Simulation summary

Within transition-state theory on rev-vdW-DF2//r2SCAN+rVV10, H2 adsorbed on β-Si3N4(0001) with 6.0 OH and 6.0 NH per nm², carrying the product of O-H* + MoCl5 → O-MoCl4* + HCl (1.50 nm² cell, gas at 10 Pa) (remark: not checked against measurements; the precursor's own reaction is doubtful; the slab has a lower form) is found to have a log10(equilibrium coverage) of the molecularly adsorbed species at 250 °C, as a fraction of sites and with reactions neglected of -6.9. Within transition-state theory on HSE06-D3(BJ)//r2SCAN+rVV10, diethyl disulfide adsorbed on amorphous Al2O3 surface with an OH density of 7.2 nm⁻² (1.11 nm² cell, gas at 10 Pa) (remark: not checked against measurements; one patch of a glass that a learned potential made; the slab has a lower form) is found to have a log10(equilibrium coverage) of the molecularly adsorbed species at 250 °C, as a fraction of sites and with reactions neglected of -2.3. Bis(ethylbenzene)molybdenum adsorbed on a full inhibitor layer of butylphosphonic acid (bound by BuPO3H2 → PC4H10O3* + ½ H2; 5.4 per nm²), less one molecule per cell, on clean W(110) surface (1.48 nm² cell, gas at 10 Pa) was studied in transition-state theory on rev-vdW-DF2//r2SCAN+rVV10 (remark: not checked against measurements; the reference layer relaxed to a lower form; with estimated vibrations), where its log10(equilibrium coverage) of the molecularly adsorbed species at 250 °C, as a fraction of sites and with reactions neglected equals -10.4. Within transition-state theory on ωB97M-V//r2SCAN+rVV10, (cyclopentadienyl)tris(dimethylamido)hafnium adsorbed on a full inhibitor layer of (dimethylamino)trimethylsilane (bound by SiMe3(NMe2) + H* → SiC3H9* + C2H7N; 2.8 per nm²), less one molecule per cell, on amorphous SiO2 surface with an OH density of 4.1 nm⁻² (1.45 nm² cell, gas at 10 Pa) (remark: not checked against measurements; one patch of a glass that a learned potential made; the slab has a lower form; with estimated vibrations) is found to have a log10(equilibrium coverage) of the molecularly adsorbed species at 250 °C, as a fraction of sites and with reactions neglected of -7.9. MoO2Cl2 adsorbed on a full inhibitor layer of butanethiol (bound by BuSH + OH* → C4H9S* + H2O; 4.1 per nm²), less one molecule per cell, on amorphous MoO3, OH coverage 4.1 nm⁻² (native MoOx model) (1.46 nm² cell, gas at 10 Pa) was studied in transition-state theory on r2SCAN+rVV10 (remark: not checked against measurements; one patch of a glass that a learned potential made; with estimated vibrations), where its log10(equilibrium coverage) of the molecularly adsorbed species at 400 °C, as a fraction of sites and with reactions neglected equals -6.0. RuO4 adsorbed on a full inhibitor layer of C6H6 (bound by C6H6 → C6H6*; 2.5 per nm²), less one molecule per cell, on clean Ru(0001) surface (1.57 nm² cell, gas at 10 Pa) was studied in transition-state theory on optB88-vdW//r2SCAN+rVV10 (remark: not checked against measurements; with estimated vibrations), where its log10(equilibrium coverage) of the molecularly adsorbed species at 250 °C, as a fraction of sites and with reactions neglected equals 0.0. TaCl5 adsorbed on bare Cu(111) (0.88 nm² cell, gas at 10 Pa) was studied in transition-state theory on r2SCAN+rVV10, where its log10(equilibrium coverage) of the molecularly adsorbed species at 250 °C, as a fraction of sites and with reactions neglected equals 0.0. Bis(ethylcyclopentadienyl)ruthenium adsorbed on a full inhibitor layer of bis(dimethylamino)dimethylsilane (bound by SiMe2(NMe2)2 + H* → SiC4H12N* + C2H7N; 2.0 per nm²), less one molecule per cell, on amorphous TiO2 surface with an OH density of 4.1 nm⁻² (1.46 nm² cell, gas at 10 Pa) was studied in transition-state theory on r2SCAN+rVV10 (remark: not checked against measurements; one patch of a glass that a learned potential made; with estimated vibrations), where its log10(equilibrium coverage) of the molecularly adsorbed species at 250 °C, as a fraction of sites and with reactions neglected equals -5.5. Within transition-state theory on HSE06-D3(BJ)//r2SCAN+rVV10, HfI4 adsorbed on a full inhibitor layer of acetylacetone (enol) (bound by Hacac + OH* → C5H7O2* + H2O; 3.3 per nm²) on amorphous HfO2 with 6.7 OH per nm² (1.19 nm² cell, gas at 10 Pa) (remark: not checked against measurements; one patch of a glass that a learned potential made; the adsorbed precursor has a lower state, perhaps behind a barrier; with estimated vibrations) is found to have a log10(equilibrium coverage) of the molecularly adsorbed species at 250 °C, as a fraction of sites and with reactions neglected of -7.0. Within transition-state theory on r2SCAN+rVV10, bis(ethylcyclopentadienyl)ruthenium adsorbed on a full inhibitor layer of butylphosphonic acid (bound by BuPO3H2 + OH* → PC4H10O3* + H2O; 5.6 per nm²), less one molecule per cell, on model native oxide of Cu: Cu2O(100), bridging OH coverage 5.6 per nm² (1.43 nm² cell, gas at 10 Pa) (remark: not checked against measurements; the reference layer relaxed to a lower form; with estimated vibrations) is found to have a log10(equilibrium coverage) of the molecularly adsorbed species at 250 °C, as a fraction of sites and with reactions neglected of -8.1. Within transition-state theory on r2SCAN+rVV10, (benzene)(1,3-cyclohexadiene)ruthenium adsorbed on a full inhibitor layer of aniline (bound by aniline → C6H6N* + ½ H2; 4.5 per nm²), less one molecule per cell, on bare TiN(100) (1.78 nm² cell, gas at 10 Pa) (remark: not checked against measurements; its electronic state is in doubt; with estimated vibrations) is found to have a log10(equilibrium coverage) of the molecularly adsorbed species at 250 °C, as a fraction of sites and with reactions neglected of -8.3. Within transition-state theory on optB88-vdW//r2SCAN+rVV10, tetrakis(dimethylamido)hafnium adsorbed on amorphous Ta2O5 surface with an OH density of 4.7 nm⁻² (1.27 nm² cell, gas at 10 Pa) (remark: not checked against measurements; one patch of a glass that a learned potential made; the slab has a lower form) is found to have a log10(equilibrium coverage) of the molecularly adsorbed species at 250 °C, as a fraction of sites and with reactions neglected of -0.1.